{"formula": "trigonal PdPt₂", "sg": "P3̄m1", "xc": "SevenNet-l3i5 (machine-learned potential)", "remark": "without LO-TO splitting", "highest-frequency Γ mode without LO–TO splitting [cm^-1]": 177}
{"formula": "monoclinic AlInO₃", "sg": "Cm", "case": "+1.6% equibiaxial strain in (010)", "xc": "GGA-PBE", "computed bandgap energy [eV]": 1.9}
{"formula": "1T-TiS₂", "sg": "P3̄m1", "case": "+1% equibiaxial strain in (0001)", "xc": "r2SCAN+rVV10", "remark": "without LO-TO splitting", "highest-frequency Γ mode without LO–TO splitting [cm^-1]": 370}
{"formula": "CoCuAl", "sg": "F-43m", "xc": "PET-OMat-S (machine-learned potential)", "average volume per atom [A^3/atom]": 14}
{"formula": "tetragonal CuRuWTi", "sg": "P4mm", "case": "constrained to the TiWAgCu lattice", "xc": "LAK", "D(E) averaged from about 0.2 eV below to about 0.2 eV above E_F [states/eV per atom]": 0.567, "average Fermi velocity [10⁵ m/s]": 3.590}
{"formula": "alpha-AlLiO₂", "case": "under uniaxial strain of -0.5% in the [0001] direction", "xc": "r²SCAN", "remark": "without LO-TO splitting", "highest-frequency Γ mode without LO–TO splitting [cm^-1]": 733}
{"formula": "trigonal Cd₂SrSb₂", "sg": "P3̄m1", "case": "constrained to the SrMg₂Sb₂ lattice", "xc": "LAK", "computed lowest direct bandgap [eV]": 0.592}
{"formula": "tetragonal WHfTaC₃", "sg": "I4mm", "case": "constrained to the TaNbWC₃ lattice", "xc": "GGA-PBE", "c-axis resistivity–mean free path product [10⁻¹⁶ Ω m²]": 17.05}
{"formula": "tetragonal Sn₅SeTe₄", "sg": "I4/mmm", "xc": "rev-vdW-DF2", "remark": "without LO-TO splitting", "highest-frequency Γ mode without LO–TO splitting [cm^-1]": 125}
{"formula": "tetragonal Hf₂SrPbO₆", "sg": "I4̄2m", "xc": "GGA-PBE", "E_form [eV/atom]": -2.9}
{"formula": "orthorhombic Ta₃CaSr₂O₉", "sg": "Cmmm", "xc": "GGA-PBE", "remark": "doubtful: it includes the strain energy of another functional's geometry", "E_form [eV/atom]": -2.8}
{"formula": "LiMnNbO4", "sg": "P4322", "xc": "r²SCAN", "highest spin magnetic moment among all atomic sites [Bohr magnetons]": 4.450}
{"formula": "hexagonal B₂NP", "sg": "P6̄m2", "xc": "GFN1-xTB (tight binding)", "remark": "doubtful: it relaxed to a cell whose proportions differ from the given one's by over 8%", "bulk elastic modulus [GPa]": 107}
{"formula": "monoclinic Zn₆CdMgO₈", "sg": "Cm", "xc": "PBE0@PBE", "computed bandgap energy [eV]": 3.3}
{"formula": "cubic NiFe₃P", "sg": "Pm3̄m", "xc": "PET-OMat-S (machine-learned potential)", "E_form [eV/atom]": 0.5}
{"formula": "trigonal HgCdSeTe", "sg": "P3m1", "xc": "GGA-PBE", "softest optical mode frequency at q = 0 (negative if unstable) [cm^-1]": 24.94}